Computed values

harmonic transition-state theory on rev-vdW-DF2 gives the reaction Al(acac)(CH3)* → Al(CH3)* + acac* on Rh(211) (acac: acetylacetonate) (remark: this method missed its lab check on barriers; DFT didn't follow the whole path) a lg(k_fwd/s⁻¹) at 200 °C of 0.8, a lg(k_fwd/s⁻¹) at 300 °C of 3.1, a lg(k_fwd/s⁻¹) at 400 °C of 4.7 and a lg(k_rev/s⁻¹) at 300 °C, site-normalised, unit coverages of 5.0.

DFT-PBEsol predicts that Al–Sc co-doped polar o-phase HfO2 (Pca2_1) with Al on 6.25% and Sc on 6.25% of cation sites, compensated by vacancies on 3.12% of O sites (zero external stress, one Hf28Al2Sc2O62 SQS supercell, one domain, index 1 for the long axis and 3 for the polar axis, pointing along P relative to fluorite) (remark: not checked against measurements) has an elastic stiffness coefficient c44 (Voigt notation) of 47 GPa, an elastic stiffness coefficient c55 (Voigt notation) of 38 GPa and an elastic stiffness coefficient c66 (Voigt notation) of 71 GPa.

B3LYP-D4/C-PCM with no outer waters predicts that [TiCl4(H2O)2] dissolved in water (singlet with an octahedral ligand arrangement) has a largest harmonic wavenumber of 3808 1/cm.

r2SCAN+rVV10 predicts that the reaction Ru(tmm)(CO)3 → C7H5O3Ru* + H* (by C-H scission; Ru(tmm)(CO)3 = tricarbonyl(trimethylenemethane)ruthenium) at a full inhibitor layer of butanal (bound by butanal → C4H7O* + ½ H2; 3.8 per nm²), less one molecule per cell, on bare Ru(0001) slab (1.57 nm² surface unit cell) (remark: not checked against measurements; an unconfirmed saddle; the inhibitors move aside, over an unknown barrier) has an energy of the transition state with respect to the separated reactants of -0.26 eV, a barrier height measured from the adsorbed state of 0.38 eV and an increase in TS energy caused by the inhibitor, relative to the uninhibited surface, each at its best site of 3.37 eV.

r2SCAN+rVV10//rev-vdW-DF2 gives the reaction HI* + O* → OH* + I* on Al-terminated Al3Ti(110) (remark: not checked against measurements) a reaction energy E_rxn, non-interacting separate adsorbates of -0.85 eV.

r2SCAN ΔSCF on r2SCAN+rVV10 geometries predicts that a C atom (in C2H6Ga; bonded to 3 H and Ga; one of 2 alike) of the adsorbed product of the step Si-H* + GaMe3 → Si-GaMe2* + CH4 on hydrogen-passivated Si(100)-2×1 surface with a single H on every dimer atom (adsorbed at a surface density of 0.85 × 10¹⁴ per cm²) (remark: its lab check passed, but had no case like this; the product may have lower forms) has a binding energy Eb of the carbon 1s level with respect to the vacuum level of the surface without adsorbates (calibrated to one measured line) of 288.57 eV.

r2SCAN on r2SCAN+rVV10 geometries predicts that the reaction Si-N + H2S → Si-SH + H-N of one molecule with one Si-N bond in hydrogenated amorphous SiCN with 39 atomic percent hydrogen (simulated as Si36N22C28H54) (for scission of one 1.77 Å bond chosen for a low saddle-point energy, between the attacked Si (bonded to 2 N, 2 C) and the leaving N (bonded to 1 H, 2 Si, at 116° and 118° to the bond)) (remark: the same calculation in r2SCAN+rVV10 missed its lab check on reaction energies; the glass is a bond-switching model; the attacked bond doesn't fully break) has an overall reaction energy from the free gas molecule and guest-free glass to the product (negative if downhill) of -0.09 eV.

PBEsol on r2SCAN geometries gives an excess Al atom in non-crystalline NbN (relaxed from the largest voids, site-averaged) (remark: the same calculation in r2SCAN missed its lab check; a learned potential made the glass; the glass settled further at some sites; single hops understate the barrier to diffusion) a min Em (single hop) of 1.61 eV and a solution energy at the saddle point of the lowest-barrier hop, relative to bulk Al of 1.31 eV.

optB88-vdW//rev-vdW-DF2 gives MoBr4 adsorbed on Mo(110) with an Zn precoverage of 14.3 nm⁻² (1.12 nm² surface supercell) (remark: the same calculation in rev-vdW-DF2 missed its lab check on clean surfaces; an adsorbed state may be short-lived; it may split as it lands) a shift in adsorption energy vs. the clean surface (positive if weaker) of 3.74 eV.

rev-vdW-DF2//r2SCAN+rVV10 gives Mo(CO)6 adsorbed on a full inhibitor layer of hexafluoroacetylacetone (enol) (bound by Hhfac + OH* → C5HO2F6* + H2O; 2.7 per nm²) on non-crystalline Al2O3 with 7.2 surface OH groups per square nanometer (1.11 nm² surface unit cell) (remark: not checked against measurements; one patch of a glass that a learned potential made; the slab has a lower form) an E_ads of the molecule (negative = bound) of -0.41 eV.

DFT (LDA) predicts that polar orthorhombic (Pca21) Hf0.5Zr0.5O2 with La on 12.5% of the cation sites and compensating vacancies on 3.12% of the O sites ((111) film at +2% biaxial strain, one quasi-random Hf14Zr14La4O62 cell, single domain, axis 1 the long one and 3 along the polarization as counted from fluorite) (remark: not checked against measurements; the polar phase is strongly distorted) has an elastic stiffness coefficient c44 (Voigt notation) of 68 GPa, an elastic stiffness coefficient c55 (Voigt notation) of 57 GPa and an elastic stiffness coefficient c66 (Voigt notation) of 70 GPa.

HISS + transition-state theory with a kT/h prefactor predicts that a Pb-type Ge dangling bond (•Ge≡Ge3) near the interface between Ge(001) and nitrided GeO2 (0.9 Å into the Ge from interface 1, total charge 0, reaction: Ge• + H2 → Ge-H + H) (remark: one path at one site in one model; the released atom ends up bonded, not free; not checked against measurements) has a lg(kf/s⁻¹), ZPE-corrected, at 125 °C of -0.1 and a lg(kf/s⁻¹), ZPE-corrected, at 400 °C of 5.5.

scalar-relativistic PBE0 gives an isolated system of one neutral neon atom and one neutral gallium atom (lowest potential curve found, separated-atom asymptote set to zero) (remark: not checked against measurements) a two-body interaction energy at 0.15 Å separation of 10388.7 eV, a two-body interaction energy at 0.2 Å separation of 5945.3 eV, a two-body interaction energy at 0.25 Å separation of 3797.3 eV, a two-body interaction energy at 0.3 Å separation of 2510.1 eV, a two-body interaction energy at 0.35 Å separation of 1691.8 eV and a two-body interaction energy at 0.4 Å separation of 1176.0 eV.

ωB97M-V//ωB97X-D3(BJ) predicts that gaseous Ni(CO)3(SMe2) (name: tricarbonyl(dimethyl sulfide)nickel) has a C 2p character of the excess-electron orbital in the fragmented anion of 64 %, an O 2p character of the excess-electron orbital in the fragmented anion of 23 %, a portion of the attached electron's MO in the fragmented anion not spanned by the occupied free-atom shells of 13 % and a square root of the mean-square radius of the fragmented anion's excess-electron orbital of 2.3 Å.

ωB97X-D3(BJ) gives the transition state of the gas-phase ligand exchange Pt(acac)2 + BH3 → PtH(acac) + BH2OC(CH3)(CHC(CH3)(O)) (singlet path; acac: acetylacetonate) an imaginary frequency magnitude of 328 1/cm and a sum of Hirshfeld atomic charges Σq over the fragment from reactant 1 of 0.35 e.

HSE06 on r2SCAN+rVV10 geometries predicts that tetragonal P42/nmc ZrO2 with Nb substituting 12.5% of the cation sites and N substituting 6.25% of the anion sites (stress-free, Zr28Nb4O60N4 SQS supercell, one configuration) (remark: the same calculation in r2SCAN+rVV10 missed its lab check) has a relative energy with respect to the ferroelectric Pca2_1 phase of 22.7 meV per formula unit.